Calculated properties

[r²SCAN+U] Na4CoAuO5 [Cmcm, No. 63]: formation energy = -1.35 eV per atom